Simulation summary

* Pb6S5Se in C2/m, at 4 GPa: LDA mean atomic volume 23.5 Å^3/atom
* CdHgZn2S4 in P3m1, -3% biaxial strain in the (0001) plane: Stillinger-Weber (force field) mean atomic volume 21.5 Å^3/atom
* PbAl2HfO6 in P4/mmm: r2SCAN electron effective mass 0.56 mₑ
* Al2B3N3P2 in Cm, at 5 GPa: r2SCAN mean atomic volume 9.9 Å^3/atom
* AlGaIn2Sb4 in R3m, No. 160, ε = -1.5% along [11-20], all other strain components zero: LDA calculated energy band gap 0.00 eV
* tetragonal CsO2 in I4/mmm: AM05 electronic density of states near the Fermi level (within about 0.2 eV) 2.303 states/eV per atom, ⟨vF⟩ 0.928 10⁵ m/s
* NbZrPb2O6 in P4/mmm, No. 123, P4/mmm starting geometry: r2SCAN lattice parameter a 4.111 angstrom, unit-cell edge length c 8.227 angstrom, ρ 8.296 g/cm3, mean nearest-neighbor separation 2.210 angstrom, minimum pair distance r_min around Pb sites 2.906 angstrom
* LiPO2 in P4mm, No. 99: rev-vdW-DF2 mean atomic volume 11.1 Å^3/atom
* InZn2As in P6_3/mmc, No. 194, pressure: 2 GPa: PET-MAD-S 1.6 (machine-learned potential) mean atomic volume 19.7 Å^3/atom
* CaCuO2 in P4/mmm: LDA mean atomic volume 11.2 Å^3/atom
* GaInPdLa in Cmmm, No. 65, lattice parameters set to LaNiInGa values: PBEsol electronic density of states near the Fermi level (within about 0.2 eV) 0.651 states/eV per atom
* TiZrHfN3 in Imm2, No. 44, uniaxial strain ε = +0.8% along [100]: r2SCAN mean atomic volume 11.2 Å^3/atom
* ZrSc2CaO6 in R32, No. 155: SevenNet-l3i5 (machine-learned potential) minimum optical phonon frequency ω_min at the Γ point (imaginary modes negative) -228.8 cm^-1
* sodium germanate in Cmc2_1, No. 36, pressure: 5 GPa: LDA calculated energy band gap 3.46 eV
* GaInAl2O6 in R3, No. 146, pressure: 4 GPa: BLYP+D3 (remark: doubtful) directionally averaged hole effective mass (harmonic mean) 2.136 mₑ
* CdBaPF in P4/nmm, No. 129, (001) in-plane biaxial strain of +1.5%: MACE-MPA-0 (machine-learned potential) mean atomic volume 23.7 Å^3/atom
* MnAu2 in I4/mmm, at 5 GPa: PBE net spin moment 1.33 μB per atom [measured: MnAu2 (I4/mmm) at ambient pressure: saturation moment per atom = 1.16 μB (in a saturating field, field-induced ferromagnetic state, above 20 kOe)]
* InAlPSb in Pmm2: PET-OMat-S (machine-learned potential) (remark: without LO-TO splitting) highest optical phonon frequency at Γ 352 cm^-1
* ordered Sn0.5Si0.5O2 in P2, No. 3, uniaxial strain ε = +3% along [100]: r2SCAN directionally averaged hole effective mass (harmonic mean) 5.633 mₑ
* ZrNbC2 in P4/mmm, No. 123: PBE electronic density of states near the Fermi level (within about 0.2 eV) 0.318 states/eV per atom, ⟨vF⟩ 6.607 10⁵ m/s
* PbAs2Se2Te2 in R-3m, No. 166: LDA (remark: doubtful: the gap is so narrow that the bands may be crossed or inverted) calculated minimum direct energy gap 0.140 eV
* HfZr2O6 in Immm, No. 71: PBEsol mean atomic volume 10.7 Å^3/atom
* AuPd2AgSb2 in P3m1, No. 156: MACE-MPA-0 (machine-learned potential) mean atomic volume 19.2 Å^3/atom
* AgLi2CuS2 in P-6m2: PBEsol (remark: doubtful: the gap is so narrow that the bands may be inverted) electron effective mass 0.10 mₑ